Calculated properties

1. Zr-Ti-Pt compound Zr$_{3}$Ti$_{2}$Pt [Cmmm, #65]: vdW-DF-cx (remark: doubtful: it includes the strain energy of another functional's geometry) excess enthalpy over a mechanical mixture of Cmmm Ti$_{5}$Pt and Cmmm Zr$_{5}$Pt 16.20 meV/atom